DFT results

Calculations on an O atom (bonded to 4 Zn at 1.95 to 1.99 Å) in amorphous In-Ga-Zn oxide (In:Ga:Zn = 1:1:4) (defect-free, quenched sample 1) with LAK on r2SCAN geometries (remark: such values missed their lab check; a learned potential made the glass) yield a quadrupole coupling C_Q of ¹⁷O of 2.46 MHz.

Calculations on the etch step *SnF + *O + HF(g) + HF(g) → *SnF-F + *O-H + HF(g) (HF splitting its H-F bond over SnF and O, with a second HF as the proton's relay) on fluorinated rutile SnO2(110), with 4.7 terminal F and 4.7 bridging F per nm² (1.29 nm² cell) with r2SCAN+rVV10 (remark: sensitive to the slab's thickness) yield a zero-point correction to the co-adsorption energy of both molecules before reaction of 0.17 eV.